{"compound": "SnCd2STe2", "space_group": "C2/m", "method": "r²SCAN", "mean distance from the Cd site to its 6 nearest neighbours [Å]": 2.982}
{"compound": "Ga3Al5PAs7", "space_group": "Pm", "system": "+1.6% strain along [001], no Poisson relaxation", "method": "HSE06", "calculated band gap [eV]": 1.87}
{"compound": "Nb4Ta3Mo2", "space_group": "P-3m1", "method": "WC+SOC", "remark": "doubtful", "density of states within about 0.2 eV of the Fermi level [states/eV per atom]": 1.050}
{"compound": "Mg2HgZnTe4", "space_group": "Pm", "method": "GGA-PBEsol", "mean electron mass [m_e]": 0.07}
{"compound": "Pb4SnS4Te", "space_group": "I4mm", "system": "uniaxial strain ∥ [100]: +0.5%", "method": "GGA-PBEsol", "volume [Å³/atom]": 27.7}
{"compound": "Ca2HgO3", "space_group": "P-3m1", "method": "evGW0@r2SCAN", "calculated smallest direct gap [eV]": 3.036}
{"compound": "Sr4Ru2CoNiSi4", "space_group": "C2", "method": "GGA-PBEsol", "volume [Å³/atom]": 22.9}
{"compound": "Hf2VS6", "space_group": "R-3", "system": "at 3 GPa", "method": "r2SCAN+D3(BJ)", "remark": "doubtful: the run may have ended in a false, metastable or unconverged electronic or spin state", "lattice constant a [Å]": 6.029, "lattice constant c [Å]": 16.56, "density [g/cm³]": 5.737, "mean distance to the nearest neighbour [Å]": 2.420, "change in volume [%]": -5.984}
{"compound": "Sr2TaNbN2O4", "space_group": "P4cc", "system": "at 7.5 GPa", "method": "GGA-PBEsol", "hole mass (harmonic mean over directions) [m_e]": 0.484}
{"compound": "BTO", "space_group": "I4/m", "method": "HSEsol", "calculated smallest direct gap [eV]": 3.990, "measured": "BaTiO3 (tetragonal, P4mm): smallest direct gap 3.13 eV (single crystal, 298 K, from k^2 extrapolation, optical absorption edge)"}
{"compound": "MoS3", "space_group": "Pnma", "method": "r2SCAN+rVV10", "calculated band gap [eV]": 0.87}
{"compound": "KNaSrCaCl6", "space_group": "R3", "method": "rMS-RPBEl", "mean electron mass [m_e]": 0.47}
{"compound": "AlGaS2", "space_group": "Cm", "system": "at the lattice parameters of AlGaSe2", "method": "mBJ", "hole mass (harmonic mean over directions) [m_e]": 1.308}
{"compound": "CdCu7S5Se3", "space_group": "P3m1", "method": "HSE06", "density of states within about 0.4 eV of the Fermi level [states/eV per atom]": 0.564}
{"compound": "LaGeTaO6", "space_group": "P4_2nm", "method": "SevenNet-0 (machine-learned potential)", "volume [Å³/atom]": 12.9}
{"compound": "Cs3K2AgSb2", "space_group": "R-3m", "system": "biaxial ε∥ = -1.2%, (10-10) plane", "method": "MACE-MPA-0 (machine-learned potential)", "volume [Å³/atom]": 41.6}
{"compound": "BaHgSn", "space_group": "P63/mmc", "method": "SCAN", "calculated band gap [eV]": 0.00}
{"compound": "Ga6AsP5", "space_group": "C222", "method": "r²SCAN", "longest distance from Ga to its first shell of neighbours [Å]": 2.426}
{"compound": "InAlSe2", "space_group": "P4/mmm", "method": "r²SCAN", "density of states within about 0.2 eV of the Fermi level [states/eV per atom]": 0.423, "mean Fermi velocity [10⁵ m/s]": 8.551}
{"compound": "Zn2Ge2PAs3", "space_group": "P1", "method": "GGA-PBEsol", "volume [Å³/atom]": 21.8}
{"compound": "Fe4Co8In3Ga", "space_group": "Pm-3m", "method": "r²SCAN", "volume [Å³/atom]": 12.7}
{"compound": "Y2Ni2Sn", "space_group": "Immm", "method": "GGA-PBEsol", "volume [Å³/atom]": 19.3}
{"compound": "TaNbW4Mo2", "space_group": "P-4m2", "method": "PET-OMat-S (machine-learned potential)", "shear modulus (Hill average) [GPa]": 105.2, "Young's modulus (Hill average) [GPa]": 277.8, "elastic constant C11 [GPa]": 393.5, "elastic constant C12 [GPa]": 205.2, "elastic constant C13 [GPa]": 175.6, "elastic constant C33 [GPa]": 424.6}
{"compound": "GdPt3Ge", "space_group": "P4mm", "method": "HSE06", "bulk modulus [GPa]": 134}
{"compound": "CsFe2P2", "space_group": "I4/mmm", "system": "at the lattice parameters of CsFe2As2", "method": "GGA-PBEsol", "mean distance to the nearest neighbour [Å]": 2.480, "mean distance from the P site to its 4 nearest neighbours [Å]": 2.176}
{"compound": "Nb3MoSe2Te6", "space_group": "P3m1", "system": "uniaxial strain ∥ [1-100]: -1%", "method": "r2SCAN+rVV10", "density of states within about 0.4 eV of the Fermi level [states/eV per atom]": 0.645, "energy relative to the unstrained cell [meV/atom]": 0.878, "uniaxial stress, positive in tension [GPa]": -1.004}
{"compound": "VCd", "space_group": "P2_1/m", "method": "r²SCAN", "remark": "doubtful", "density of states within about 0.2 eV of the Fermi level [states/eV per atom]": 0.684, "mean Fermi velocity [10⁵ m/s]": 3.649}
{"compound": "ZrNb", "space_group": "Pmm2", "system": "at the lattice parameters of TaNb", "method": "AM05", "density of states within about 0.2 eV of the Fermi level [states/eV per atom]": 1.567}
{"compound": "HfZrTa2NbC5", "space_group": "Imm2", "method": "GGA-PBEsol", "density of states within about 0.2 eV of the Fermi level [states/eV per atom]": 0.317}
{"compound": "Ir3Co2", "space_group": "I4/mmm", "method": "PBEsol+SOC", "net moment [μB/atom]": 0.47}
{"compound": "Mn3Pt2PdNi2", "space_group": "Pmmm", "method": "r²SCAN", "calculated band gap [eV]": 0.00}
{"compound": "AlNb2Mo", "space_group": "Fm-3m", "method": "r²SCAN", "energy of formation [eV/atom]": -0.13}